Simulation summary

a dielectric-dependent hybrid + SOC predicts that the BaTiO3/K0.5Ag0.5Ta0.5Nb0.5O3 interface, strained to K0.5Ag0.5Ta0.5Nb0.5O3 (001) (remark: this method failed a lab check: barrier for electrons) has a CBO (K0.5Ag0.5Ta0.5Nb0.5O3 − BaTiO3) of -0.088 eV. r2SCAN+rVV10 with HSE06 band edges predicts that I4/mmm Mn2Au(001) on Pcca BiGaO3(001) (remark: this method failed a lab check: a barrier's change between two metals on one substrate) has an n-SBH of 0.44 eV and a p-SBH of 2.50 eV. r2SCAN meta-GGA predicts that a Be3Zr/a-SiO2 stack (remark: a learned potential made the glass) has a WF_eff of 3.834 eV and a Φm of the separated electrode of 3.570 eV. r2SCAN+rVV10 with HSE06 band edges predicts that the ZnSnP2(100)/cubic ZnS(100) interface, fit 2 (remark: not checked against measurements) has a VBO (ZnSnP2 − ZnS) of 1.58 eV and a CBO (ZnSnP2 − ZnS) of -0.10 eV. r2SCAN with hybrid band edges predicts that the a-B0.7Hf0.3O1.65/GaN interface (remark: a learned potential made the glass; this method failed a lab check: barrier for electrons) has a CBO (B0.7Hf0.3O1.65 − GaN) of 3.416 eV. r2SCAN with HSE06 band edges predicts that ScGe in contact with ZnSe(001) (remark: this method failed its lab check) has an n-SBH of 0.85 eV and a p-SBH of 1.44 eV. r2SCAN+rVV10 with HSE06 band edges predicts that the CaZrO3(010)/ZnIn2Se4(100) interface has a VBO (CaZrO3 − ZnIn2Se4) of -1.36 eV and a CBO (CaZrO3 − ZnIn2Se4) of 2.46 eV. r2SCAN+rVV10 gives IrO2(100) with a c-BN(110) overlayer (remark: this method missed its lab check) a film ε∞,zz (z along the surface normal) of 4.48. r2SCAN+rVV10 with HSE06 band edges gives VSe2/WSe2 monolayer (remark: this method failed a lab check: a barrier's change between two contacts, against spectra) an n-SBH of 1.492 eV and a p-SBH of 0.257 eV. r2SCAN+rVV10 predicts that cubic CdSe(110) with a Nb5Se4(100) overlayer has a shortest interatomic distance across the interface of 2.69 Å and an interface dipole barrier of -0.44 eV. HSE06 + SOC predicts that the In0.625Al0.375As/GaSb interface, strained to InP0.875Sb0.125 (001) has a CBO (GaSb − In0.625Al0.375As) of 0.541 eV, a VBO (In0.625Al0.375As − GaSb) of -0.916 eV, a theoretical Eg(In0.625Al0.375As) of 1.072 eV and a theoretical Eg(GaSb) of 0.698 eV. r2SCAN+rVV10 with HSE06 band edges predicts that P-3m1 CaMg2Sb2(0001) on Cmcm La3TaO7(110) has a VBO (CaMg2Sb2 − La3TaO7) of 3.42 eV and a CBO (CaMg2Sb2 − La3TaO7) of -0.33 eV. r2SCAN meta-GGA predicts that a ReW/a-Al2O3 stack (remark: a learned potential made the glass; this method failed a lab check: effective work function on HfO₂) has a WF_eff of 4.032 eV. r2SCAN+rVV10 with HSE06 band edges gives the Cu2ZnGeSe4(001)/LaCuOS(001) interface a VBO (Cu2ZnGeSe4 − LaCuOS) of 0.05 eV and a CBO (Cu2ZnGeSe4 − LaCuOS) of -2.01 eV. r2SCAN+rVV10 gives CoPt(101) with a TaAs2(10-1) overlayer a work of separation per unit area of 2.34 J/m^2, a shortest interatomic distance across the interface of 2.36 Å and a contact potential across the interface of 0.22 eV. r2SCAN meta-GGA predicts that Sn_Si at the CoSi2(110)/Si(110) interface (at a coverage of 1.59 × 10¹⁴ atoms cm⁻²) (remark: the contact is strongly strained; an idealized interface; this method failed its lab check) has an energy change on moving the impurity from the main interface site to a substitutional site in the silicon interior of 0.16 eV, a ΔE vs. main interface site (Si site, atomic layer 5 of Si) of 0.15 eV, an energy change on moving the impurity from the main interface site to a substitutional site in the third atomic layer of Si of 0.12 eV, a dopant energy on the Si lattice site in the second Si atomic layer from the interface, relative to the primary interface site of 0.09 eV, an energy difference ΔE for Si-site substitution in the first Si atomic layer, measured from the main interface site of 0.00 eV and an E_rel (Si site, CoSi2 interior, main interface site = 0) of 1.08 eV.